Computed values

[r2SCAN] Hf4C3N(110) slab (P4/mmm, no. 123), 6.9 Å film: density of states N(E) averaged over approximately EF ± 0.2 eV = 0.171 states/eV per atom
[MACE-MPA-0 (machine-learned potential)] TiAu9 (C2/m): formation energy from the elements = -0.12 eV atom⁻¹
[r2SCAN] MgNbRuAl (F-43m), (110) surface, 8.8 Å film: computed E_gap = 0.00 eV
[GFN1-xTB (tight binding)] SnGe3Si6 (R3m, no. 160), As incorporated on the Si sublattice (As_Si) (site 6 of 6), 1 in 42: computed HOMO-LUMO gap = 0.000 eV
[HSE06+D3(BJ)] TiSTe (P2/m), sheet, 2 layers (remark: doubtful): vacuum work function = 5.09 eV
[HSE06] Ba4Sr3MgSi4 (Pm, no. 6): computed E_gap = 0.47 eV
[v2-sregTM] C15 YbPt2, neutral missing Yb atom (V_Yb), 24-atom cell: density of states N(E) averaged over approximately EF ± 0.4 eV = 0.532 states/eV per atom
[r2SCAN] Al2BP2As (I-4m2, no. 119), Sb incorporated on the P sublattice (Sb_P), 1 in 18: substitution energy E_sub = 1.25 eV